Calculations on Gd2HfO5 (Cmcm, no. 63) with HSE06 yield a theoretical least direct gap of 5.59 eV and a theoretical band gap with spin-orbit coupling of 5.41 eV.
With HSE06+D3, we obtain for LiAgPbSiS4 (I-4, no. 82) a theoretical least direct gap of 2.56 eV, a density of 5.00 g/cm³ and an energy above competing phases of 3 meV/atom.